First-principles data

rev-vdW-DF2 gives InSrRb₂ (P4/mmm) a bulk modulus B of 7 GPa.
BEEF-vdW predicts that HfZrRh2As2 (P-4m2) has a bulk modulus B of 144 GPa.
GGA-PBEsol predicts that Au₈TiZr (P4/m) has a bulk modulus B of 175 GPa.
MACE-MPA-0 (machine-learned potential) predicts that Sn₃Zr₅O₁₆ (P1) has a bulk modulus B of 202 GPa.